Task: estimate the r²SCAN result for Al4Pd6Ca (P-6m2).
Answer: ratio of absorption cross-section to particle volume for a small sphere suspended in water at wavelengths of 400 to 700 nm 21 μm²/μm³ and ratio of absorption cross-section to particle volume for a small sphere suspended in water at wavelengths of 700 to 1350 nm 5.4 μm²/μm³

Q: What does r²SCAN give for PtCo2Zr5 (I4/mcm)?
A: The ratio of absorption cross-section to particle volume for a small sphere suspended in water at wavelengths of 400 to 700 nm is 14 μm²/μm³ and the ratio of absorption cross-section to particle volume for a small sphere suspended in water at wavelengths of 700 to 1350 nm is 4.1 μm²/μm³.

Task: estimate the r²SCAN result for Cu3Mg4 (I4/mmm).
Answer: ratio of absorption cross-section to particle volume for a small sphere suspended in water at wavelengths of 400 to 700 nm 13 μm²/μm³ and ratio of absorption cross-section to particle volume for a small sphere suspended in water at wavelengths of 700 to 1350 nm 3.1 μm²/μm³

Task: estimate the r²SCAN+rVV10 result for IrAuTe4 (P2/m).
Answer: ratio of absorption cross-section to particle volume for a small sphere suspended in water at wavelengths of 400 to 700 nm 13 μm²/μm³ and ratio of absorption cross-section to particle volume for a small sphere suspended in water at wavelengths of 700 to 1350 nm 3.0 μm²/μm³

Task: estimate the r²SCAN result for Ir2VNb5 (P-4m2).
Answer: ratio of absorption cross-section to particle volume for a small sphere suspended in water at wavelengths of 400 to 700 nm 9.6 μm²/μm³ and ratio of absorption cross-section to particle volume for a small sphere suspended in water at wavelengths of 700 to 1350 nm 2.9 μm²/μm³

Q: What does r²SCAN give for LaScPd2 (P4/mmm)?
A: The ratio of absorption cross-section to particle volume for a small sphere suspended in water at wavelengths of 400 to 700 nm is 23 μm²/μm³ and the ratio of absorption cross-section to particle volume for a small sphere suspended in water at wavelengths of 700 to 1350 nm is 7.1 μm²/μm³.

Task: estimate the r²SCAN result for NbSi (P212121).
Answer: ratio of absorption cross-section to particle volume for a small sphere suspended in water at wavelengths of 400 to 700 nm 12 μm²/μm³ and ratio of absorption cross-section to particle volume for a small sphere suspended in water at wavelengths of 700 to 1350 nm 4.1 μm²/μm³

Q: What does r²SCAN give for AuPt2LaSi (P4/nmm)?
A: The ratio of absorption cross-section to particle volume for a small sphere suspended in water at wavelengths of 400 to 700 nm is 18 μm²/μm³ and the ratio of absorption cross-section to particle volume for a small sphere suspended in water at wavelengths of 700 to 1350 nm is 7.5 μm²/μm³.

Q: What does r²SCAN give for In4Zn3AuBa2 (P-4m2)?
A: The ratio of absorption cross-section to particle volume for a small sphere suspended in water at wavelengths of 400 to 700 nm is 19 μm²/μm³ and the ratio of absorption cross-section to particle volume for a small sphere suspended in water at wavelengths of 700 to 1350 nm is 5.8 μm²/μm³.

Task: estimate the r²SCAN result for Zn4AgPd3 (Pmmm).
Answer: ratio of absorption cross-section to particle volume for a small sphere suspended in water at wavelengths of 400 to 700 nm 34 μm²/μm³ and ratio of absorption cross-section to particle volume for a small sphere suspended in water at wavelengths of 700 to 1350 nm 2.4 μm²/μm³

Q: What does r²SCAN+rVV10 give for Tl2GeAs2Te6 (P-3)?
A: The ratio of absorption cross-section to particle volume for a small sphere suspended in water at wavelengths of 400 to 700 nm is 8.0 μm²/μm³ and the ratio of absorption cross-section to particle volume for a small sphere suspended in water at wavelengths of 700 to 1350 nm is 3.2 μm²/μm³.

Q: What does r²SCAN give for Ni2YSrSi4 (Amm2)?
A: The ratio of absorption cross-section to particle volume for a small sphere suspended in water at wavelengths of 400 to 700 nm is 17 μm²/μm³ and the ratio of absorption cross-section to particle volume for a small sphere suspended in water at wavelengths of 700 to 1350 nm is 9.5 μm²/μm³.

Task: estimate the r²SCAN result for CuRh5Y2Si2 (P4/mbm).
Answer: ratio of absorption cross-section to particle volume for a small sphere suspended in water at wavelengths of 400 to 700 nm 17 μm²/μm³ and ratio of absorption cross-section to particle volume for a small sphere suspended in water at wavelengths of 700 to 1350 nm 4.2 μm²/μm³

Q: What does r²SCAN give for GaRh2Mg (P4/mmm)?
A: The ratio of absorption cross-section to particle volume for a small sphere suspended in water at wavelengths of 400 to 700 nm is 18 μm²/μm³ and the ratio of absorption cross-section to particle volume for a small sphere suspended in water at wavelengths of 700 to 1350 nm is 7.7 μm²/μm³.

Task: estimate the r²SCAN result for Sn3GaSr (C2/m).
Answer: ratio of absorption cross-section to particle volume for a small sphere suspended in water at wavelengths of 400 to 700 nm 11 μm²/μm³ and ratio of absorption cross-section to particle volume for a small sphere suspended in water at wavelengths of 700 to 1350 nm 3.2 μm²/μm³

Q: What does r²SCAN give for gamma2-Al8Cr5?
A: The ratio of absorption cross-section to particle volume for a small sphere suspended in water at wavelengths of 400 to 700 nm is 11 μm²/μm³ and the ratio of absorption cross-section to particle volume for a small sphere suspended in water at wavelengths of 700 to 1350 nm is 4.1 μm²/μm³.

Q: What does r²SCAN give for PtSc2Ge2 (P4/mbm)?
A: The ratio of absorption cross-section to particle volume for a small sphere suspended in water at wavelengths of 400 to 700 nm is 12 μm²/μm³ and the ratio of absorption cross-section to particle volume for a small sphere suspended in water at wavelengths of 700 to 1350 nm is 5.1 μm²/μm³.

Task: estimate the r²SCAN result for Sc3Ru2Cd (P4/mmm).
Answer: ratio of absorption cross-section to particle volume for a small sphere suspended in water at wavelengths of 400 to 700 nm 16 μm²/μm³ and ratio of absorption cross-section to particle volume for a small sphere suspended in water at wavelengths of 700 to 1350 nm 8.5 μm²/μm³

Q: What does r²SCAN give for Sc3GaO (Cmcm)?
A: The ratio of absorption cross-section to particle volume for a small sphere suspended in water at wavelengths of 400 to 700 nm is 20 μm²/μm³ and the ratio of absorption cross-section to particle volume for a small sphere suspended in water at wavelengths of 700 to 1350 nm is 7.8 μm²/μm³.

Q: What does r²SCAN give for CuRu5Y6 (Cmmm)?
A: The ratio of absorption cross-section to particle volume for a small sphere suspended in water at wavelengths of 400 to 700 nm is 20 μm²/μm³ and the ratio of absorption cross-section to particle volume for a small sphere suspended in water at wavelengths of 700 to 1350 nm is 6.4 μm²/μm³.

Q: What does r²SCAN give for GaPdLa (Pnma)?
A: The ratio of absorption cross-section to particle volume for a small sphere suspended in water at wavelengths of 400 to 700 nm is 19 μm²/μm³ and the ratio of absorption cross-section to particle volume for a small sphere suspended in water at wavelengths of 700 to 1350 nm is 5.3 μm²/μm³.

Task: estimate the r²SCAN+rVV10 result for La2CaAs2 (P4/mbm).
Answer: ratio of absorption cross-section to particle volume for a small sphere suspended in water at wavelengths of 400 to 700 nm 11 μm²/μm³ and ratio of absorption cross-section to particle volume for a small sphere suspended in water at wavelengths of 700 to 1350 nm 6.1 μm²/μm³

Q: What does r²SCAN give for Zn3Cu2Sr2 (C2/m)?
A: The ratio of absorption cross-section to particle volume for a small sphere suspended in water at wavelengths of 400 to 700 nm is 26 μm²/μm³ and the ratio of absorption cross-section to particle volume for a small sphere suspended in water at wavelengths of 700 to 1350 nm is 5.3 μm²/μm³.

Q: What does r²SCAN give for PuSe (plutonium monoselenide) (R-3m)?
A: The ratio of absorption cross-section to particle volume for a small sphere suspended in water at wavelengths of 400 to 700 nm is 26 μm²/μm³ and the ratio of absorption cross-section to particle volume for a small sphere suspended in water at wavelengths of 700 to 1350 nm is 7.6 μm²/μm³.